Simulation summary

r2SCAN meta-GGA run on AlAs3In2 (space group #186), Cd_In (site 1 of 2), 1 out of 16 finished: substitution energy = 0.91 eV
HSE06 hybrid DFT run on GeHfS (space group #129), Al_Ge, 1 out of 8 finished: substitution energy = 0.00 eV
PBEsol+D3 run on Mg3Se4Sn (space group #121), Cu_Sn, 1 out of 5 (remark: doubtful: it includes the strain energy of another functional's geometry) finished: substitution energy = 0.45 eV
TM run on Ge2Mg2SrZn2 (space group #166), Sb_Ge, 1 out of 8 (remark: doubtful: it includes the strain energy of another functional's geometry) finished: substitution energy = 0.36 eV
HSE06 hybrid DFT run on C6NbTa4Ti (space group #25), Sn_Nb, 1 out of 4 finished: substitution energy = 5.91 eV
GGA-PBEsol run on As2P3SbSc6 (space group #2), Sr_Sc (next to 2 As, 3 P and 1 Sb), 1 out of 18 finished: substitution energy = 1.75 eV
GGA-PBEsol run on ScSe2Y (space group #123), P_Se (next to 2 Sc and 4 Y), 1 out of 16 finished: substitution energy = -0.24 eV
r²SCAN+D3(BJ) run on HfSe3Te3Zr2 (space group #156), S_Te (site 3 of 3), 1 out of 12 finished: substitution energy = -1.27 eV